First-principles data

Within binary-encounter-Bethe (BEB) theory on G0W0 levels//ωB97X-D3(BJ), gaseous MoF2Cl4 (name: tetrachlorodifluoromolybdenum) (remark: not checked against measurements) is found to have a total electron impact ionisation cross-section at 100 eV of 19.6 Å², a total electron impact ionisation cross-section at 200 eV of 15.8 Å², a total electron impact ionisation cross-section at 500 eV of 9.46 Å² and a total electron impact ionisation cross-section at 1000 eV of 5.78 Å².
Within RPBE on r2SCAN geometries, an extra Na atom in amorphous Ni50Ta50 (relaxed from the largest voids, mean over sites) (remark: the same calculation in r2SCAN missed its lab check; a learned potential made the glass; single hops understate the barrier to diffusion) is found to have an activation energy of the lowest-barrier elementary jump of 1.57 eV.
The point defect Pd(Ta) in ferroelectric LiTaO3 (R3c) (best-case growth conditions for incorporation, μ_Pd = -0.08 eV and μ_Ta = -8.51 eV with the elemental standard states as zero) was studied in r2SCAN with HSE06 band edges (remark: an unsure finite-size correction; not checked against measurements), where its charge-state -5 formation energy (E_F at the VB maximum) equals 21.19 eV.
Within optB88-vdW//rev-vdW-DF2, SiH(CH3)3* dissociation to SiH(CH3)2* + CH3* on CH3-precovered Ir(111) (7.8 CH3 nm⁻²) (1.03 nm² surface supercell) (remark: the same calculation in rev-vdW-DF2 missed its lab check on clean surfaces' barriers; only an estimate, as no saddle converged) is found to have an E_TS − E_IS, with the adsorbed reactant as initial state of 2.96 eV, a transition-state energy relative to the gas-phase reactant of 2.53 eV and a transition-state destabilisation relative to the clean surface, both energies referenced to the gas (positive = less stable) of 2.01 eV.